Simulation summary

We ran r²SCAN on Zr4SiN2 in Cmcm and found that its rms vibrational amplitude of N in the a direction at 298 K is 0.069 Å, its root-mean-square displacement of nitrogen atoms along b at 298 K is 0.068 Å and its rms thermal displacement of N atoms parallel to c at 298 K is 0.066 Å.